First-principles data

## VPd9Ag2 (space group P4/mmm, tetragonal)
r2SCAN with spin–orbit coupling results
orbital moment μL of V for spins parallel to the c axis: 0.014 μB
V orbital moment for magnetization along the a axis: 0.023 μB

## MnAu6Ge (space group I4/mmm, tetragonal)
r2SCAN with spin–orbit coupling results
orbital moment μL of Mn for spins parallel to the c axis: 0.013 μB
Mn orbital moment for magnetization along the a axis: 0.000 μB

## La2FeSi (space group R3m)
r2SCAN with spin–orbit coupling results
orbital moment μL of Fe for spins parallel to the c axis: 0.053 μB

## Ta3Nb4Co6 (space group R-3m, rhombohedral)
r2SCAN with spin–orbit coupling results
cobalt orbital moment m_orb for the [1 0.50 −0.49] spin direction: 0.068 μB

## Fe2Ni5 (space group C2/c, monoclinic)
r2SCAN with spin–orbit coupling results
iron orbital moment m_orb for the [0.02 0 1] spin direction: 0.054 μB
Fe orbital moment for magnetization along the b axis: 0.057 μB

## Ba3Mn2PtO9 (space group R-3m, rhombohedral)
r2SCAN with spin–orbit coupling results
Mn orbital moment for magnetization along the a axis: -0.019 μB

## Mn3TeS8 (space group R-3m, rhombohedral)
r2SCAN with spin–orbit coupling results
manganese orbital moment m_orb for the [0.01 −0.01 1] spin direction: 0.004 μB
m_orb(Mn) for M ∥ [110]: 0.003 μB

## Pd5Au (space group C2/m, monoclinic)
r2SCAN with spin–orbit coupling results
m_orb(Au) for M ∥ [401]: 0.031 μB